Computed values

[SevenNet-l3i5 (machine-learned potential)] monoclinic ordered GaP₀.₂₅As₀.₂₅Sb₀.₅ (Pm), +2.4% strain along [100], no Poisson relaxation: ΔE vs. the undeformed cell = 3.445 meV/atom, tension-positive uniaxial stress = 1.774 GPa
[PET-OMat-S (machine-learned potential)] rhombohedral Cs₂CdSe₂O₆ (R-3m), (10-10)-plane biaxial strain: -1.5%: ΔE vs. the undeformed cell = 1.706 meV/atom, direction-averaged in-plane stress σ_ip (positive for tension) = -0.948 GPa
[PET-MAD-S 1.6 (machine-learned potential)] BC8 Si, (001)-plane biaxial strain: +3%: ΔE vs. the undeformed cell = 19.25 meV/atom, direction-averaged in-plane stress σ_ip (positive for tension) = 5.373 GPa
[MACE-MPA-0+D3(BJ) (machine-learned potential)] rock salt LiI, under biaxial strain of -3% in the (001) plane, other dimensions fixed: ΔE vs. the undeformed cell = 9.068 meV/atom, direction-averaged in-plane stress σ_ip (positive for tension) = -2.080 GPa
[revPBE] tetragonal Ba₂InNbO₆ (P4/mmm), (001)-plane biaxial strain: +1%: ΔE vs. the undeformed cell = 2.318 meV/atom, direction-averaged in-plane stress σ_ip (positive for tension) = 2.566 GPa
[DFT (PBEsol)] monoclinic ordered Hf₀.₆₂₅Zr₀.₃₇₅N (Cm), under uniaxial strain of -2% in the [010] direction (remark: doubtful): ΔE vs. the undeformed cell = 5.567 meV/atom
[MEAM (force field)] monoclinic Mn₂Fe₂Co (Cm), (001)-plane biaxial strain: +3.6%: ΔE vs. the undeformed cell = 13.13 meV/atom, direction-averaged in-plane stress σ_ip (positive for tension) = 3.372 GPa
[PET-OMat-S (machine-learned potential)] orthorhombic CaYb (Pmmn), under uniaxial strain of -2.25% in the [100] direction (remark: doubtful: it relaxed to a cell whose proportions differ from the given one's by over 8%): ΔE vs. the undeformed cell = 1.770 meV/atom, tension-positive uniaxial stress = -0.777 GPa
[Tersoff (force field)] monoclinic ordered Ge₀.₇₅Si₀.₂₅ (Cm), (001)-plane biaxial strain: +3%: ΔE vs. the undeformed cell = 19.56 meV/atom, direction-averaged in-plane stress σ_ip (positive for tension) = 4.569 GPa
[PET-OMAD-S+D3(BJ) (machine-learned potential)] rhombohedral InSb₃S₆ (R3m), +6.75% [11-20]/[1-100] shear strain: ΔE vs. the undeformed cell = 7.576 meV/atom, tangential stress = 1.609 GPa
[DFT (PBEsol)] ScIn2GaO6 (R3), +3% biaxial strain in the (0001) plane: ΔE vs. the undeformed cell = 22.07 meV/atom, direction-averaged in-plane stress σ_ip (positive for tension) = 9.797 GPa
[PET-OMAD-S (machine-learned potential)] cubic Cu (Fm-3m), (001)-plane biaxial strain: -1%: ΔE vs. the undeformed cell = 0.971 meV/atom, direction-averaged in-plane stress σ_ip (positive for tension) = -1.433 GPa